Computed values

r2SCAN gives Eu4Be3Si5 (P-6m2) a volume per atom of 20 Å³/atom.